Simulation summary

NaBeN (space group P-6m2, #187), carriers: holes by PBEsol, with HSE06's band energies -> μ_h (best axis, full matrix elements) 26 cm²/Vs, μ_h ⊥ c (tetragonal, trigonal or hexagonal) 26 cm²/Vs, μ_h along c (tetragonal, trigonal or hexagonal) 1 cm²/Vs, hole weighted mobility μ_w (mobility × DOS mass^(3/2)) 120 cm²/Vs, hole momentum relaxation time 11 fs, magnitude of the Seebeck coefficient at a hole concentration of 10¹⁸ cm⁻³ in that model 620 uV/K
LaHSe (space group P-6m2, #187), carriers: holes by PBEsol, with HSE06's band energies -> μ_h (best axis, full matrix elements) 150 cm²/Vs, μ_h ⊥ c (tetragonal, trigonal or hexagonal) 150 cm²/Vs, μ_h along c (tetragonal, trigonal or hexagonal) 42 cm²/Vs, hole weighted mobility μ_w (mobility × DOS mass^(3/2)) 45 cm²/Vs, hole momentum relaxation time 27 fs, magnitude of the Seebeck coefficient at a hole concentration of 10¹⁸ cm⁻³ in that model 390 uV/K